First-principles data

* Pt-Cu-Zn-Ga compound PtCuZnGa (space group F-43m): r²SCAN Pt 5d electron count per atom (filled states) 9.2, DOS-weighted average of E − E_F over occupied Pt 5d states -3.98 eV, Cu 3d electron count per atom (filled states) 9.8, DOS-weighted average of E − E_F over occupied Cu 3d states -3.45 eV, Zn 3d electron count per atom (filled states) 10, DOS-weighted average of E − E_F over occupied Zn 3d states -7.89 eV
* thallium ytterbium iodide (TlYbI3) (space group Cmcm): r²SCAN+rVV10 Tl 6s electron count per atom (filled states) 2.0, centre of gravity of the occupied Tl 6s states with respect to the top of the valence band -6.58 eV, Tl 6p electron count per atom (filled states) 0.9, Yb 5d electron count per atom (filled states) 1.5, Yb 4f electron count per atom (filled states) 13.9, centre of gravity of the occupied Yb 4f states with respect to the top of the valence band -0.06 eV
* francium calcium hydride (Fr4Ca3H10) (space group I4/mmm): r²SCAN H 1s electron count per atom (filled states) 1.6, centre of gravity of the occupied H 1s states with respect to the top of the valence band -0.88 eV
* Ra2MoO3F4 (space group Cc): r²SCAN Mo 4d electron count per atom (filled states) 3.3, centre of gravity of the occupied Mo 4d states with respect to the top of the valence band -3.58 eV, O 2p electron count per atom (filled states) 4.8, centre of gravity of the occupied O 2p states with respect to the top of the valence band -1.74 eV, F 2p electron count per atom (filled states) 5.8, centre of gravity of the occupied F 2p states with respect to the top of the valence band -1.46 eV
* Ba-Pt-Ag compound Ba6PtAg2 (space group P21/c): r²SCAN Ba 5p electron count per atom (filled states) 6.0, DOS-weighted average of E − E_F over occupied Ba 5p states -14.53 eV, Pt 5d electron count per atom (filled states) 9.5, DOS-weighted average of E − E_F over occupied Pt 5d states -3.27 eV, Ag 4d electron count per atom (filled states) 9.9, DOS-weighted average of E − E_F over occupied Ag 4d states -4.88 eV
* lanthanum cobalt copper carbide (La2CoCuC) (space group P4/mmm): r²SCAN Cu 3d electron count per atom (filled states) 9.7, DOS-weighted average of E − E_F over occupied Cu 3d states -2.92 eV, C 2p electron count per atom (filled states) 3.3, DOS-weighted average of E − E_F over occupied C 2p states -3.08 eV
* La-Rh-Zn compound La2RhZn5 (space group Cmcm): r²SCAN Zn 3d electron count per atom (filled states) 10, DOS-weighted average of E − E_F over occupied Zn 3d states -7.36 eV
* Zr6RhIn2 (space group P-62m): r²SCAN In 5p electron count per atom (filled states) 2.5, DOS-weighted average of E − E_F over occupied In 5p states -2.08 eV
* calcium gold germanide (CaAuGe) (space group Pnma): r²SCAN Au 5d electron count per atom (filled states) 9.7, DOS-weighted average of E − E_F over occupied Au 5d states -5.11 eV, Ge 4s electron count per atom (filled states) 1.6, DOS-weighted average of E − E_F over occupied Ge 4s states -8.69 eV, Ge 4p electron count per atom (filled states) 3.6, DOS-weighted average of E − E_F over occupied Ge 4p states -2.93 eV
* magnesium nickel tungsten oxide (MgNi2WO6) (space group R3): r²SCAN+U Ni 3d electron count per atom (filled states) 8.2, centre of gravity of the occupied Ni 3d states with respect to the top of the valence band -2.60 eV, W 5d electron count per atom (filled states) 2.9, centre of gravity of the occupied W 5d states with respect to the top of the valence band -5.04 eV, O 2p electron count per atom (filled states) 5.1, centre of gravity of the occupied O 2p states with respect to the top of the valence band -3.13 eV
* Y-Rh-Zn compound YRhZn2 (space group Cmcm): r²SCAN Y 4d electron count per atom (filled states) 2.4, DOS-weighted average of E − E_F over occupied Y 4d states -2.52 eV, Rh 4d electron count per atom (filled states) 8.7, DOS-weighted average of E − E_F over occupied Rh 4d states -2.39 eV, Zn 3d electron count per atom (filled states) 10, DOS-weighted average of E − E_F over occupied Zn 3d states -7.29 eV
* Ba-Mg-Au compound BaMg11Au (space group C2/m): r²SCAN Ba 5p electron count per atom (filled states) 6.0, DOS-weighted average of E − E_F over occupied Ba 5p states -13.65 eV, Au 5d electron count per atom (filled states) 9.8, DOS-weighted average of E − E_F over occupied Au 5d states -4.88 eV
* KSb(CO3)2 (space group C2/c): r²SCAN K 3p electron count per atom (filled states) 6.0, centre of gravity of the occupied K 3p states with respect to the top of the valence band -11.40 eV, Sb 5s electron count per atom (filled states) 1.8, centre of gravity of the occupied Sb 5s states with respect to the top of the valence band -5.88 eV, Sb 5p electron count per atom (filled states) 1.4, centre of gravity of the occupied Sb 5p states with respect to the top of the valence band -3.59 eV
* Co-Ni compound Co4Ni5 (space group I4/m): r²SCAN Co 3d electron count per atom (filled states) 7.7, DOS-weighted average of E − E_F over occupied Co 3d states -3.07 eV, Ni 3d electron count per atom (filled states) 8.8, DOS-weighted average of E − E_F over occupied Ni 3d states -2.34 eV
* rubidium strontium uranium oxide (Rb4SrU3O12) (space group Im-3m): r²SCAN Rb 4p electron count per atom (filled states) 5.9, centre of gravity of the occupied Rb 4p states with respect to the top of the valence band -9.08 eV, U 6d electron count per atom (filled states) 1.8, centre of gravity of the occupied U 6d states with respect to the top of the valence band -2.94 eV, U 5f electron count per atom (filled states) 2.5, centre of gravity of the occupied U 5f states with respect to the top of the valence band -1.76 eV
* Pd3Ag4Au (space group Immm): r²SCAN Pd 4d electron count per atom (filled states) 9.5, DOS-weighted average of E − E_F over occupied Pd 4d states -2.09 eV, Ag 4d electron count per atom (filled states) 9.9, DOS-weighted average of E − E_F over occupied Ag 4d states -4.47 eV, Au 5d electron count per atom (filled states) 9.8, DOS-weighted average of E − E_F over occupied Au 5d states -4.10 eV
* lithium chromium zirconium sulfide (LiCrZrS4) (space group Imma): r²SCAN Cr 3d electron count per atom (filled states) 4.7, centre of gravity of the occupied Cr 3d states with respect to the top of the valence band -1.79 eV, Zr 4d electron count per atom (filled states) 2.5, S 3p electron count per atom (filled states) 4.8, centre of gravity of the occupied S 3p states with respect to the top of the valence band -2.33 eV
* CaYbInS4 (space group Pnma): r²SCAN+rVV10 S 3p electron count per atom (filled states) 4.9, centre of gravity of the occupied S 3p states with respect to the top of the valence band -1.60 eV
* Ti5Bi (space group Cmmm): r²SCAN Ti 3d electron count per atom (filled states) 3.0, DOS-weighted average of E − E_F over occupied Ti 3d states -1.35 eV, Bi 6s electron count per atom (filled states) 1.6, DOS-weighted average of E − E_F over occupied Bi 6s states -12.12 eV, Bi 6p electron count per atom (filled states) 3.9, DOS-weighted average of E − E_F over occupied Bi 6p states -3.93 eV
* Cu-Ni-Sn compound Cu2NiSn (space group Pmmn): r²SCAN Sn 5p electron count per atom (filled states) 3.2, DOS-weighted average of E − E_F over occupied Sn 5p states -4.29 eV
* lithium beryllium iodide (Li4BeI6) (space group Cc): r²SCAN+rVV10 I 5p electron count per atom (filled states) 5.5, centre of gravity of the occupied I 5p states with respect to the top of the valence band -1.36 eV
* barium scandium chloride (Ba2ScCl7) (space group P21): r²SCAN+rVV10 Ba 5p electron count per atom (filled states) 6.0, centre of gravity of the occupied Ba 5p states with respect to the top of the valence band -10.90 eV, Sc 3d electron count per atom (filled states) 1.5, Cl 3p electron count per atom (filled states) 5.6, centre of gravity of the occupied Cl 3p states with respect to the top of the valence band -1.59 eV
* Ag2CaGeSe4 (space group I222): r²SCAN+rVV10 Ag 4d electron count per atom (filled states) 9.8, centre of gravity of the occupied Ag 4d states with respect to the top of the valence band -4.68 eV, Ge 4s electron count per atom (filled states) 1.3, centre of gravity of the occupied Ge 4s states with respect to the top of the valence band -11.08 eV, Ge 4p electron count per atom (filled states) 2.3, Se 4p electron count per atom (filled states) 4.8
* lanthanum platinum copper phosphide (La2Pt4CuP3) (space group P-4m2): r²SCAN Cu 3d electron count per atom (filled states) 9.7, DOS-weighted average of E − E_F over occupied Cu 3d states -2.95 eV, P 3p electron count per atom (filled states) 3.6, DOS-weighted average of E − E_F over occupied P 3p states -4.80 eV
* La-Mg-Au-Al compound LaMgAu2Al2 (space group P-3m1): r²SCAN Al 3p electron count per atom (filled states) 2.7, DOS-weighted average of E − E_F over occupied Al 3p states -2.84 eV
* TaZn5 (space group Cmmm): r²SCAN Ta 5d electron count per atom (filled states) 5.2, DOS-weighted average of E − E_F over occupied Ta 5d states -2.04 eV, Zn 3d electron count per atom (filled states) 10, DOS-weighted average of E − E_F over occupied Zn 3d states -7.63 eV
* TaCr (space group P63/mmc): r²SCAN Ta 5d electron count per atom (filled states) 4.0, DOS-weighted average of E − E_F over occupied Ta 5d states -2.31 eV, Cr 3d electron count per atom (filled states) 5.1, DOS-weighted average of E − E_F over occupied Cr 3d states -2.02 eV
* BrH12N7P2 (space group P-1): r²SCAN+rVV10 P 3p electron count per atom (filled states) 1.5, centre of gravity of the occupied P 3p states with respect to the top of the valence band -6.33 eV, N 2p electron count per atom (filled states) 4.4, centre of gravity of the occupied N 2p states with respect to the top of the valence band -4.28 eV, H 1s electron count per atom (filled states) 0.5, centre of gravity of the occupied H 1s states with respect to the top of the valence band -6.81 eV
* Cr2Ge3Mn3O12 (space group Ia-3d): r²SCAN+U Ge 4p electron count per atom (filled states) 1.0, centre of gravity of the occupied Ge 4p states with respect to the top of the valence band -5.47 eV, O 2p electron count per atom (filled states) 5.1, centre of gravity of the occupied O 2p states with respect to the top of the valence band -3.89 eV
* La-Pt-Zn compound LaPt3Zn2 (space group P6/mmm): r²SCAN Zn 3d electron count per atom (filled states) 9.9, DOS-weighted average of E − E_F over occupied Zn 3d states -7.57 eV
* SSi2Ti6 (space group P-62m): r²SCAN Ti 3d electron count per atom (filled states) 3.0, DOS-weighted average of E − E_F over occupied Ti 3d states -1.81 eV, Si 3p electron count per atom (filled states) 3.2, DOS-weighted average of E − E_F over occupied Si 3p states -3.25 eV, S 3p electron count per atom (filled states) 4.5, DOS-weighted average of E − E_F over occupied S 3p states -6.66 eV
* cesium zinc indium arsenide (CsZnInAs2) (space group C2/m): r²SCAN+rVV10 Cs 5p electron count per atom (filled states) 6.0, centre of gravity of the occupied Cs 5p states with respect to the top of the valence band -9.26 eV, Zn 3d electron count per atom (filled states) 10, centre of gravity of the occupied Zn 3d states with respect to the top of the valence band -7.13 eV, In 5s electron count per atom (filled states) 1.1, centre of gravity of the occupied In 5s states with respect to the top of the valence band -6.10 eV